Simulation summary

DFT (r2SCAN) run on W (tungsten) (space group #229), freestanding 1.12-nm-thick (110)-oriented thin film, 5 atomic planes, ordered array of 7 H adatoms per nm² on the upper surface (remark: not checked against measurements) finished: E_ads per H atom (vs. ½ H2, negative = exothermic, ZPE excluded) = -0.82 eV
RPBE on rescaled r2SCAN geometries run on WC (tungsten carbide) (space group #187), freestanding 1.28-nm-thick (0001)-oriented thin film, 9 atomic planes, W termination on each side, ordered H adsorption on the top surface at 6.8 atoms nm⁻² (remark: not checked against measurements) finished: E_ads per H atom (vs. ½ H2, negative = exothermic, ZPE excluded) = -0.63 eV